Simulation summary

According to BLYP, a substitutional sulfur impurity at the phosphorus site (S(P)) in cubic ordered GaAs0.75P0.25 (P-43m, cubic) (1 in 4) (remark: doubtful: it includes the strain energy of another functional's geometry) has an energy of substitution of 0.35 eV.

According to PET-OMat-S (machine-learned potential), a substitutional boron impurity at the phosphorus site (B(P)) (site 4 of 5) in trigonal TaWMo3P5 (P3m1, trigonal) (1 in 20) has an energy of substitution of 1.49 eV.

According to DFT-PBEsol, Pb substituting for Sn in Fe3Sn (Fm-3m) (1 in 8) has an energy of substitution of 1.46 eV.

According to DFT-PBEsol, a substitutional oxygen impurity at the nitrogen site (O(N)) (site 4 of 4) in orthorhombic ordered Ge1.5Si1.5N4 (Imm2, orthorhombic) (1 in 16) (remark: doubtful: it includes the strain energy of another functional's geometry) has an energy of substitution of -0.73 eV.

At the DFT-PBEsol level, a substitutional titanium impurity at the zirconium site (Ti(Zr)) (site 2 of 2) in orthorhombic ordered Hf0.5Zr0.5H2 (Imma, orthorhombic) (1 in 4) shows an energy of substitution of 0.38 eV.

According to SevenNet-0 (machine-learned potential), a substitutional magnesium impurity at the indium site (Mg(In)) in cubic InN (1 in 16) has an energy of substitution of -0.62 eV.

At the PET-OMAD-S (machine-learned potential) level, a substitutional silicon impurity at the arsenic site (Si(As)) in ThCr2Si2-type BaRu2As2 (1 in 10) shows an energy of substitution of 0.07 eV.

According to SevenNet-0 (machine-learned potential), Gd substituting for La in LaMnSi2 (Cmcm) (under -1% of biaxial strain in the (010) plane, 1 in 8) has an energy of substitution of -0.11 eV.

At the DFT-PBE level, a substitutional iron impurity at the gallium site (Fe(Ga)) (site 1 of 2) in trigonal Ga2AlP3 (P3m1, trigonal) (1 in 8) (remark: doubtful: it includes the strain energy of another functional's geometry) shows an energy of substitution of 1.81 eV.

According to DFT-PBEsol, a substitutional carbon impurity at the arsenic site (C(As)) (site 5 of 5) in monoclinic ordered Ga0.6Al0.4As (Cm, monoclinic) (1 in 15) has an energy of substitution of 2.15 eV.

According to r2SCAN+D3(BJ)-ATM, a substitutional zinc impurity at the lithium site (Zn(Li)) in rocksalt LiCl (1 in 27) has an energy of substitution of 4.22 eV.

According to PET-OMat-S (machine-learned potential), a substitutional cobalt impurity at the nickel site (Co(Ni)) in rhombohedral Y2PtNiBi2 (R3m, rhombohedral) (1 in 4) has an energy of substitution of 0.68 eV.

According to PET-MAD-S 1.6 (machine-learned potential), a substitutional carbon impurity at the phosphorus site (C(P)) in monoclinic In3Ga3P2As4 (P2, monoclinic) (1 in 4) has an energy of substitution of 2.90 eV.

At the DFT-r2SCAN level, a substitutional sulfur impurity at the nitrogen site (S(N)) (next to 2 Ti and 4 Zr) in tetragonal Ti2ZrCN2 (I4mm, tetragonal) (1 in 10) (remark: doubtful) shows an energy of substitution of 3.20 eV.

At the DFT-r2SCAN level, a substitutional aluminum impurity at the cobalt site (Al(Co)) in monoclinic Na2CoSnO4 (C2/m, monoclinic) (1 in 4) (remark: doubtful: it includes the strain energy of another functional's geometry) shows an energy of substitution of -3.25 eV.

At the optB88-vdW level, a substitutional bromine impurity at the tellurium site (Br(Te)) (next to 6 Ge) in trigonal Ge2SbAuTe5 (P3m1, trigonal) (1 in 20) (remark: doubtful: it includes the strain energy of another functional's geometry) shows an energy of substitution of -1.25 eV.